Computed values

formula, space group, system, theory, remark, result
ZrTaMo, "Cmmm, No. 65", 1:1 superlattice, RPBE, -, density of states within about 0.4 eV of the Fermi level 1.150 states/eV per atom
1T-TiSeS, -, 1:1 superlattice, rev-vdW-DF2, doubtful, density of states within about 0.4 eV of the Fermi level 0.265 states/eV per atom
FeCoPd, "P3m1, No. 156", -, PW91, -, density of states within about 0.4 eV of the Fermi level 1.155 states/eV per atom; spin polarisation near the Fermi level -57.68 %; largest spin moment on one atom 2.722 μB
Ta2MoCo, "Fm-3m, No. 225", -, LDA, -, density of states within about 0.4 eV of the Fermi level 0.836 states/eV per atom; spin polarisation near the Fermi level 14.16 %; largest spin moment on one atom 0.673 μB
MnCo3, Pm-3m, -, GGA-PBEsol, doubtful, density of states within about 0.4 eV of the Fermi level 1.784 states/eV per atom
fluorite-type CoSi2, -, -, GGA-PBEsol, -, density of states within about 0.4 eV of the Fermi level 0.363 states/eV per atom
AuPd2, "P-3m1, No. 164", -, r²SCAN, -, density of states within about 0.4 eV of the Fermi level 0.983 states/eV per atom
CuInO2, "P3m1, No. 156", -, GGA-PBE, -, density of states within about 0.4 eV of the Fermi level 0.377 states/eV per atom
HfZrCN, P3m1, 4 + 4 superlattice, GGA-PBEsol, -, density of states within about 0.4 eV of the Fermi level 0.253 states/eV per atom
Zr2Sn2S4SeTe3, "Cm, No. 8", 1:1 superlattice, GGA-PBEsol, -, density of states within about 0.4 eV of the Fermi level 0.268 states/eV per atom
HfZrSe2Te2, "Cm, No. 8", 1:1 superlattice, r2SCAN+D3(BJ)-ATM, -, density of states within about 0.4 eV of the Fermi level 0.154 states/eV per atom
Pt2SeSTe2, "P3m1, No. 156", 2:2 superlattice, PBE+D3(BJ), -, density of states within about 0.4 eV of the Fermi level 0.296 states/eV per atom
ordered Ta0.5Nb0.5N, "P-6m2, No. 187", -, MS2, -, density of states within about 0.4 eV of the Fermi level 0.076 states/eV per atom
Mn2Cd2AsPI2, "P3m1, No. 156", 2:2 superlattice, LDA, "doubtful: differences from other cells or methods may come from unequal k-meshes, smearings or other settings", density of states within about 0.4 eV of the Fermi level 0.551 states/eV per atom; spin polarisation near the Fermi level -17.33 %; largest spin moment on one atom 3.784 μB
NbWAl10, "P312, No. 149", 1:1 superlattice, GGA-PBE, doubtful, density of states within about 0.4 eV of the Fermi level 0.310 states/eV per atom
Co2AgPd, "P-6m2, No. 187", 2:2 superlattice, GGA-PBE, -, density of states within about 0.4 eV of the Fermi level 1.136 states/eV per atom; spin polarisation near the Fermi level -73.44 %; largest spin moment on one atom 1.949 μB